Computed values

MACE-MPA-0+D3(BJ) (machine-learned potential) run on ordered In0.5Ga0.5P0.5As0.5 (space group P-4m2, tetragonal), Ge atom occupying a P lattice site (next to 4 In), 1 in 8 finished: ΔE_sub = 0.95 eV
PBEsol run on Ca3Mg2NbO6 (space group C2) finished: electronic density of states near the Fermi level (within about 0.4 eV) = 0.467 states/eV per atom, mixing energy relative to Mg5NbO6 and Ca5NbO6 in the C2/m structure = 29.98 meV per atom
PBEsol run on Li2H2Zn2C2SeO7 (space group Cm, monoclinic), far pair finished: pair interaction energy (negative = attractive) = -0.322 eV
optB88-vdW run on Zr2Sc2O7 (010) surface (space group C2/m, monoclinic), 4.4 Å film finished: electron affinity (EA) = 2.72 eV
vdW-DF3-opt2 run on BiBa3O (space group Pm-3m, cubic), Ge atom occupying a Bi lattice site, 1 in 8 (remark: doubtful: it includes the strain energy of another functional's geometry) finished: ΔE_sub = 0.83 eV
LDA (VWN) run on CuPdV3 (space group I4mm, tetragonal), neutral Cu-on-Pd antisite defect, 25-atom cell finished: electronic density of states near the Fermi level (within about 0.4 eV) = 0.917 states/eV per atom
r2SCAN+D3(BJ) run on In2GaSe2S (space group P3m1), neutral In-on-Ga antisite (site 1 of 2), 36-atom cell finished: mean outward NN displacement Δr around the defect = 0.151 angstrom, maximum change in position of a host atom = 0.164 angstrom
r2SCAN run on CoNi2Cu (space group R-3m) finished: calculated energy band gap = 0.00 eV
HSEsol+SOC run on Al6AgCa (space group P4/mmm, tetragonal), Ga atom occupying an Al lattice site (4-fold site), 1 in 24 finished: electronic density of states near the Fermi level (within about 0.4 eV) = 0.218 states/eV per atom
optB88-vdW run on NiCo2W (space group P4/mmm, tetragonal), neutral missing Co atom, 32-atom cell, from the pure elements (remark: doubtful: it includes the strain energy of another functional's geometry) finished: E_form = 1.85 eV
LDA run on Hg2CdSeTe2 (100) surface (space group Cmc21, orthorhombic), 13.5 Å film finished: ionization energy = 5.37 eV
PBEsol run on Cd3ZnS4 (space group Cc), neutral S vacancy (site 2 of 4), 32-atom cell, from the pure elements finished: E_form = 2.67 eV
GAM run on Sn2Se3 (tin sesquiselenide) (space group R-3m, rhombohedral), neutral missing Se atom (3-fold site), 35-atom cell, Sn-rich (remark: doubtful: it includes the strain energy of another functional's geometry) finished: E_form = -0.11 eV
r2SCAN+rVV10 run on CaNiGa2 (space group Cmcm), (001) surface, 10.3 Å film finished: electronic density of states near the Fermi level (within about 0.2 eV) = 0.499 states/eV per atom
TM run on alpha-dimagnesium tricarbide, Li atom occupying a Mg lattice site, 1 in 16 (remark: doubtful: the moment doesn't fit the electron count, so bands are partly filled on this k-mesh) finished: cell spin magnetic moment = 0.777 μ_B, largest on-site spin moment = 0.062 μ_B
PBEsol run on AlN (aluminium nitride), Ge atom occupying a N lattice site, 1 in 24 finished: cell spin magnetic moment = 1 μ_B, largest on-site spin moment = 0.170 μ_B
TASK run on AlLa2Mg (110) surface (space group P4/mmm, tetragonal), 8.0 Å film (remark: doubtful: the cells may differ in a second way, such as a distortion that only some of them made, so their differences needn't come from the stated change) finished: WF = 2.88 eV
r2SCAN run on CoMo3V4 (space group P4/mmm, tetragonal), W atom occupying a Mo lattice site (8-fold site), 1 in 12 finished: a = 3.036 angstrom, c-axis length = 11.96 angstrom, average of the 8 shortest interatomic distances from the doping site = 2.653 angstrom, lattice volume change on a per-atom basis = 0.054 %
r2SCAN+rVV10 run on MnMgRb2F6 (space group P4/mmm, tetragonal), Ag atom occupying a Mg lattice site, 1 in 4 (remark: not the ground state) finished: ΔE_sub = 6.58 eV
N12 run on Ni7Pt3 (110) surface (space group Pmm2, orthorhombic), 8.4 Å film finished: magnetization M = 0.56 Bohr magnetons per atom
PBEsol run on BaNiCu2 (space group R-3m), (11-20) surface, 6.2 Å film finished: calculated energy band gap = 0.00 eV
MS1 run on Mn8WNb3 (space group P3m1, trigonal), Cu atom occupying a Mn lattice site (site 2 of 4), 1 in 24 finished: electronic density of states near the Fermi level (within about 0.4 eV) = 1.210 states/eV per atom
r2SCAN run on ordered In1.5Ga0.5B2As3Sb (space group P1, triclinic) finished: volume = 20.9 A^3/atom
PBEsol run on AuRh2Hf2 (100) surface (space group P4/mbm, tetragonal), 7.4 Å film (remark: doubtful) finished: electronic density of states near the Fermi level (within about 0.2 eV) = 0.668 states/eV per atom